Calculated properties

1. Ca2Pd4Al3 (Cmce): r2SCAN meta-GGA 450 nm reflectance 52 %, 550 nm reflectance 58 %, 633 nm reflectance 64 %, 650 nm reflectance 65 %
2. Ti5Ni2Ge (I4/mcm): r2SCAN meta-GGA 450 nm reflectance 54 %, 550 nm reflectance 49 %, 633 nm reflectance 50 %, 650 nm reflectance 50 %